Computed values

Zr₄RhCo₃ (P4/mmm, tetragonal) by r2SCAN meta-GGA → formation energy -0.33 eV per atom
Fr₂KI₃ (P3̄m1, trigonal), P3̄m1 ordering, 17% unlike pairs by DFT (PBEsol) → formation energy -1.61 eV per atom
Sr₂AuCuP₂ (P6̄m2, hexagonal) by HSE06 hybrid DFT → formation energy -0.94 eV per atom
TbTlS₂ (R3̄m, rhombohedral) by DFT (PBEsol) → formation energy -1.48 eV per atom
Ca₂Ag₃Ga (R3̄m, rhombohedral) by BEEF-vdW → formation energy -0.30 eV per atom
CdSn₃Se₂Te₂ (R3m, rhombohedral) by r2SCAN meta-GGA → formation energy -0.37 eV per atom
Hf₂ZrSnTe₆S₂ (P2/m, monoclinic) by r²SCAN+rVV10 → formation energy -0.97 eV per atom
V₃Si₅C₈ (P3m1, trigonal) by DFT (PBEsol) → formation energy 0.02 eV per atom
Ca₆SO₂Br₆ (P3̄1m, trigonal) by HSE06+D3(BJ) → formation energy -2.52 eV per atom
CuFeBr₂I₂ (C2, monoclinic) by r2SCAN meta-GGA → formation energy -0.62 eV per atom
La₂Co₂Pb (R3̄m, rhombohedral) by DFT (PBEsol) → formation energy 0.06 eV per atom
Ti₅Pt₄NiGe₅ (R3m, rhombohedral) by revTPSS (remark: doubtful: it includes the strain energy of another functional's geometry) → formation energy -0.79 eV per atom
HfZrTaS6 (R3) by r2SCAN meta-GGA (remark: doubtful: it includes the strain energy of another functional's geometry) → formation energy -1.57 eV per atom
ReWMo2Se8 (Imm2) by r²SCAN+D3(BJ) → formation energy -0.57 eV per atom
PdAuAg₂Ga₆ (P2, monoclinic) by SCAN+rVV10 (remark: doubtful: it includes the strain energy of another functional's geometry) → formation energy -0.11 eV per atom
TiNb₂AlC₂ (P6₃/mmc, hexagonal) by r2SCAN meta-GGA → formation energy -0.80 eV per atom